First-principles data

With ωB97M-V/SMD//B3LYP-D4, we obtain for the Si-N cleavage reaction in silicon nitride wet etching by aqueous OH⁻ (model cluster Si(NH$_{2}$)F$_{2}$-NH$_{2}$) (3 further explicit waters, etchant at 1 mol/L, associative path) (remark: this method missed its lab check) an electronic energy ΔE of the product complex referenced to the free reactants of -156.8 kJ mol⁻¹. With ωB97M-V/SMD//B3LYP-D4, we obtain for HF$_{2}$⁻-induced rupture of the Si–H bond of Si(OH)F$_{2}$-H in aqueous media (3 further explicit waters, etchant at 1 mol/L, associative path) (remark: this method missed its lab check) an electronic energy ΔE of the product complex referenced to the free reactants of -152.4 kJ mol⁻¹. Calculations on the aqueous oxidation of the Ge-Si bond of GeHF2-SiH3 (a cluster model of SiGe) by H2O2 (3 further explicit waters, etchant at 1 mol/L, multistep oxidation) with ωB97M-V/SMD//B3LYP-D4 (remark: this method missed its lab check) yield an electronic energy ΔE of the product complex referenced to the free reactants of -494.0 kJ mol⁻¹. Calculations on the breaking of the silicon-silicon bond in SiH(SiH$_{3}$)$_{2}$-SiH$_{3}$ (a molecular model of silicon) by the OH⁻ ion in water (3 further explicit waters, etchant at 1 mol/L, associative path) with ωB97M-V/SMD//B3LYP-D4 (remark: this method missed its lab check) yield an electronic energy ΔE of the product complex referenced to the free reactants of -112.0 kJ mol⁻¹. With ωB97M-V/SMD//B3LYP-D4, we obtain for hydrolysis of the Si–N bond in the silicon nitride cluster model Si(NH$_{2}$)F$_{2}$-NHSiH$_{3}$ by water in aqueous solution (3 further explicit waters, in pure water, associative path) (remark: this method missed its lab check) an electronic energy ΔE of the product complex referenced to the free reactants of -119.4 kJ mol⁻¹. With ωB97M-V/SMD//B3LYP-D4, we obtain for aqueous-phase scission of the indium–phosphorus bond in In(OH)$_{2}$(H$_{2}$O)-PH$_{2}$ (a molecular model for InP) by H$_{2}$SO$_{4}$ (3 further explicit waters, etchant at 1 mol/L, its parts already together, a path on which the metal first binds the new group) (remark: this method missed its lab check; includes the metal's uptake of water; the metal may hold too few waters) an electronic energy ΔE of the product complex referenced to the free reactants of -141.1 kJ mol⁻¹. Calculations on the aqueous cleavage of the Si-Si bond of Si(OH)-Si across the dimer of a nine-atom cage cut from Si(100) and capped with H (a cluster model of silicon) by HF (3 further explicit waters, etchant at 1 mol/L, associative path) with ωB97M-V/SMD//B3LYP-D4 (remark: this method missed its lab check) yield an electronic energy ΔE of the product complex referenced to the free reactants of -134.4 kJ mol⁻¹. Calculations on the aqueous cleavage of the Si-N bond of Si(OH)2-NH in the ring Si(OH)2NH(SiH2NH)3 (a cluster model of silicon nitride) by acid hydrolysis with H3O⁺ (3 further explicit waters, etchant at 1 mol/L, associative path) with ωB97M-V/SMD//B3LYP-D4 (remark: this method missed its lab check) yield an electronic energy ΔE of the product complex referenced to the free reactants of -109.6 kJ mol⁻¹. With ωB97M-V/SMD//B3LYP-D4, we obtain for the wet-etch step in which acid hydrolysis with H$_{3}$O⁺(aq) breaks the B-O bond of B(OH)F-OSi(OH)$_{3}$ (model cluster for borosilicate glass) (3 further explicit waters, etchant at 1 mol/L, associative path) (remark: this method missed its lab check; probably too high, as the hydronium must stay beside the bond) an electronic energy ΔE of the product complex referenced to the free reactants of -37.2 kJ mol⁻¹. Calculations on the reaction in which aqueous F⁻ cleaves the Ge-H bond of Ge(OH)$_{3}$-H (3 further explicit waters, etchant at 1 mol/L, associative path) with ωB97M-V/SMD//B3LYP-D4 (remark: this method missed its lab check) yield an electronic energy ΔE of the product complex referenced to the free reactants of -54.1 kJ mol⁻¹. Calculations on the aqueous cleavage of the Al-Sb bond of Al(OH)2(H2O)-SbH2 (a cluster model of AlSb) by H3PO4 (3 further explicit waters, etchant at 1 mol/L, a path on which the metal first binds the new group) with ωB97M-V/SMD//B3LYP-D4 (remark: this method missed its lab check; includes the metal's uptake of water; the metal may hold too few waters) yield an electronic energy ΔE of the product complex referenced to the free reactants of -167.7 kJ mol⁻¹. Calculations on the breaking of the Hf-O bond in a cluster model of HfO$_{2}$, Hf(OH)$_{3}$-OHf(OH)$_{3}$, on reaction with F⁻ in the aqueous phase (no further explicit waters, etchant at 1 mol/L, a path on which the metal first binds the new group) with ωB97M-V/SMD//B3LYP-D4 (remark: this method missed its lab check; includes the metal's uptake of water; the metal may hold too few waters; with so few waters the separated reactants lie too high, so the etchant seems too reactive; forms with a further bridge, which can be much lower, were left out) yield an electronic energy ΔE of the product complex referenced to the free reactants of -44.1 kJ mol⁻¹. Calculations on aqueous-phase scission of the indium–phosphorus bond in InCl$_{2}$(H$_{2}$O)-PH$_{2}$ (a molecular model for InP) by HCl (3 further explicit waters, etchant at 1 mol/L, its parts already together, a path on which the metal first binds the new group) with ωB97M-V/SMD//B3LYP-D4 (remark: this method missed its lab check; includes the metal's uptake of water; the metal may hold too few waters) yield an electronic energy ΔE of the product complex referenced to the free reactants of -89.0 kJ mol⁻¹. Calculations on aqueous-phase scission of the silicon–germanium bond in Si(GeH$_{3}$)(OH)$_{2}$-GeH$_{3}$ (a molecular model for SiGe) by H$_{3}$PO$_{4}$ (3 further explicit waters, etchant at 1 mol/L, associative path) with ωB97M-V/SMD//B3LYP-D4 (remark: this method missed its lab check) yield an electronic energy ΔE of the product complex referenced to the free reactants of -141.7 kJ mol⁻¹. Calculations on the aqueous cleavage of the Si-O bond of Si(OH)3-OGe(OH)3 (a cluster model of SiGe's oxide) by HF (3 further explicit waters, etchant at 1 mol/L, associative path) with ωB97M-V/SMD//B3LYP-D4 (remark: this method missed its lab check) yield an electronic energy ΔE of the product complex referenced to the free reactants of -72.3 kJ mol⁻¹. With ωB97M-V/SMD//B3LYP-D4, we obtain for the aqueous cleavage of the In-O bond of In(OH)2(H2O)-OSn(OH)3 (a cluster model of an oxide of In, Ga, Zn or Sn, such as IGZO or ITO) by H2O2 (keeping its O-O bond) (3 further explicit waters, etchant at 1 mol/L, a path on which the metal first binds the new group) (remark: this method missed its lab check; includes the metal's uptake of water; the metal may hold too few waters; forms with a further bridge, which can be much lower, were left out) an electronic energy ΔE of the product complex referenced to the free reactants of -128.4 kJ mol⁻¹.